Computed values

fcc Al(111)/Ta-terminated NaCl-type TaN(111) (7 atomic layers)/fcc Al(111) stack, layers named in order from the bottom, domain matching 16:13:16 in surface cells, strain within 0.5%, close-packed rows offset in azimuth by 14° then 14° relative to the preceding layer, two leads crystallographically aligned by DFT (r2SCAN) (remark: an idealized interface; a lower structure may exist) -> interlayer spacing (between the lower Al and the TaN) 2.31 Å, shortest Al-N distance (between the lower Al and the TaN) 3.53 Å, shortest Al-Ta distance (between the lower Al and the TaN) 2.63 Å